Computed values

MgSnO2 (P4mm) (at 2 GPa) was studied in PBE+D3(BJ), where its elastic constant C11 equals 106.3 GPa, its elastic constant C12 equals 90.00 GPa, its elastic constant C13 equals 20.54 GPa, its elastic constant C33 equals 35.33 GPa and its elastic constant C44 equals -5.32 GPa.

SbVC2 (R3m) was studied in DFT-LDA (remark: doubtful: the cell is unstable against strain in DFT), where its elastic constant C11 equals 230.5 GPa, its elastic constant C12 equals 96.36 GPa, its elastic constant C13 equals 8.20 GPa, its elastic constant C33 equals 30.93 GPa and its elastic constant C44 equals -10.62 GPa.

Within MACE-MPA-0 (machine-learned potential), PdRuGe (P63/mmc) is found to have an elastic constant C11 of 271.7 GPa, an elastic constant C12 of 283.1 GPa, an elastic constant C13 of 177.2 GPa, an elastic constant C33 of 367.3 GPa and an elastic constant C44 of 51.01 GPa.

Within SevenNet-l3i5 (machine-learned potential), PdNiSi (F4̄3m, No. 216) is found to have an elastic constant C11 of 164.6 GPa, an elastic constant C12 of 171.0 GPa and an elastic constant C44 of -22.60 GPa.

magnesium metatitanate (P4mm, No. 99) was studied in GGA-PBEsol (remark: doubtful: the cell is unstable against strain in DFT), where its elastic constant C11 equals 174.7 GPa, its elastic constant C12 equals 37.80 GPa, its elastic constant C13 equals 47.35 GPa, its elastic constant C33 equals 68.96 GPa and its elastic constant C44 equals -154.7 GPa.

TaGe (F-43m) was studied in PET-OMAD-S (machine-learned potential), where its elastic constant C11 equals 114.2 GPa, its elastic constant C12 equals 93.50 GPa and its elastic constant C44 equals 0.23 GPa.

Cs5NaSe3 (P-62m) was studied in PET-MAD-S 1.6 (machine-learned potential), where its elastic constant C11 equals 34.31 GPa, its elastic constant C12 equals 18.56 GPa, its elastic constant C13 equals -6.05 GPa, its elastic constant C33 equals 14.35 GPa and its elastic constant C44 equals -5.13 GPa.

TlGeI₃ (R3m, No. 160) was studied in PET-OMat-S (machine-learned potential), where its elastic constant C11 equals 15.35 GPa, its elastic constant C12 equals 6.58 GPa, its elastic constant C13 equals 2.64 GPa, its elastic constant C33 equals 7.56 GPa and its elastic constant C44 equals -0.89 GPa.

Y4Sb2Te3 (P-43m) was studied in PET-MAD-S 1.6 (machine-learned potential), where its elastic constant C11 equals 27.23 GPa, its elastic constant C12 equals 41.74 GPa and its elastic constant C44 equals 3.06 GPa.

MgCdO2 (P3m1) (on the lattice of MgZnO2) was studied in r2SCAN meta-GGA, where its elastic constant C11 equals 207.0 GPa, its elastic constant C12 equals 204.8 GPa, its elastic constant C13 equals 218.9 GPa, its elastic constant C33 equals 233.9 GPa and its elastic constant C44 equals -17.94 GPa.

Within MACE-MPA-0 (machine-learned potential), PtSc2SnO6 (P-6m2) is found to have an elastic constant C11 of 158.0 GPa, an elastic constant C12 of 248.8 GPa, an elastic constant C13 of 104.0 GPa, an elastic constant C33 of 174.3 GPa and an elastic constant C44 of 24.24 GPa.

Within SevenNet-l3i5 (machine-learned potential), W (Fm-3m) (remark: doubtful: the cell is unstable against strain in DFT) is found to have an elastic constant C11 of 162.8 GPa, an elastic constant C12 of 232.1 GPa and an elastic constant C44 of 52.23 GPa.

ScGa₂AlSe₆ (R3, No. 146) was studied in MACE-MPA-0 (machine-learned potential), where its elastic constant C11 equals 66.35 GPa, its elastic constant C12 equals 60.56 GPa, its elastic constant C13 equals 24.13 GPa, its elastic constant C33 equals 69.41 GPa and its elastic constant C44 equals -10.57 GPa.

Within MACE-MPA-0 (machine-learned potential), ZrNbO₄ (P4̄m2, No. 115) is found to have an elastic constant C11 of 314.8 GPa, an elastic constant C12 of 225.0 GPa, an elastic constant C13 of 83.55 GPa, an elastic constant C33 of 280.8 GPa and an elastic constant C44 of -36.22 GPa.

Within PET-MAD-S 1.6 (machine-learned potential), MgHg₂PAs (P3m1, No. 156) is found to have an elastic constant C11 of 70.89 GPa, an elastic constant C12 of 61.78 GPa, an elastic constant C13 of 39.41 GPa, an elastic constant C33 of 82.77 GPa and an elastic constant C44 of 6.95 GPa.

Hf₃Fe₆Sn₂C (P3̄m1, No. 164) was studied in PET-OMat-S (machine-learned potential), where its elastic constant C11 equals 125.3 GPa, its elastic constant C12 equals 20.25 GPa, its elastic constant C13 equals 92.59 GPa, its elastic constant C33 equals 336.4 GPa and its elastic constant C44 equals 12.59 GPa.